Simulation summary

According to GGA-PBEsol, Zn2V3MnO8 (R-3m) (+0.75% biaxial strain parallel to (0001)) has a magnetic moment of 0.70 μB per atom.

At the LDA level, Y3Cr5O12 (Ia-3d) shows a magnetic moment of 0.75 μB per atom.

According to r2SCAN+SOC, FeAl (Pm-3m) (+0.8% biaxial strain parallel to (111)) (remark: doubtful: the run may have ended in a false, metastable or unconverged electronic or spin state) has a magnetic moment of 0.86 μB per atom.

According to r2SCAN+SOC, HoCsSe2 (R-3m) has a magnetic moment of 0.99 μB per atom.

According to GGA-PBEsol, VRhCoNi (Pmmm) has a magnetic moment of 0.17 μB per atom.

At the LDA level, FeTaTe3 (P2_1/m) (FM ordering) shows a magnetic moment of 0.35 μB per atom.

At the r²SCAN level, ZrMnGe (P-62m) (spins up-up-down) shows a magnetic moment of 0.31 μB per atom.

At the r²SCAN level, MnFeCo2Ni (Fmm2) (-2.4% biaxial strain parallel to (001)) shows a magnetic moment of 1.74 μB per atom.

According to WC, Co7Au (Fm-3m) (in the unit cell of Co7Cu) has a magnetic moment of 1.38 μB per atom.

According to GGA-PBEsol, Co3Ni2AgIn2 (R3m) (in the unit cell of Pd3Ni2AgIn2) has a magnetic moment of 0.64 μB per atom.

At the SOGGA level, Co3Mo3Pt2 (Pmm2) shows a magnetic moment of 0.26 μB per atom.

At the GGA-PBEsol level, VGaO3 (R3c) (in the unit cell of AlGaO3) shows a magnetic moment of 0.40 μB per atom.

At the r²SCAN level, Sc2FeZn4Ge2 (I4/mmm) (FM ordering) shows a magnetic moment of 0.24 μB per atom.

At the HISS level, FeRh2S4 (P-1) (+1% uniaxial strain along [001]) shows a magnetic moment of 0.00 μB per atom.

According to GGA-PBEsol, MnGaSn (I4/mmm) (spins alternating (110) planes) has a magnetic moment of 0.00 μB per atom.

At the WC level, MnCo7 (Fm-3m) (+2% biaxial strain in the (001) plane) shows a magnetic moment of 1.56 μB per atom.

At the r²SCAN level, WRuCoAl (Pmmm) shows a magnetic moment of 0.44 μB per atom.

According to HSE12, Mn2Fe5Al (I4/mmm) (remark: doubtful: it relaxed to a cell whose proportions differ from the given one's by over 8%) has a magnetic moment of 2.89 μB per atom.

According to optB88-vdW, CoNi3 (P4/nmm) has a magnetic moment of 0.85 μB per atom. Experimentally, Co0.25Ni0.75 (alloy, fcc, Fm-3m) has a saturation moment per atom of 0.876 μB (298 K).

At the GGA-PBEsol level, Mn3Fe2Co2 (Fmmm) (at 3 GPa) shows a magnetic moment of 1.46 μB per atom.

At the r²SCAN level, MnAu4Mg3 (I4/mmm) shows a magnetic moment of 0.53 μB per atom.

At the sX-LDA level, Hf2VSSe5 (P3m1) shows a magnetic moment of 0.13 μB per atom.

At the GGA-PBEsol level, Fe2Co5Ni3 (C2/m) shows a magnetic moment of 1.51 μB per atom.

According to PBEsol+SOC, HfVO4 (P-42_1m) has a magnetic moment of 0.17 μB per atom.